DFT results

[DFT-HSE06] (100) AgPb2ClBr4 surface (space group C2/m), 17.8 Å thick layer: calculated minimum direct energy gap = 3.141 eV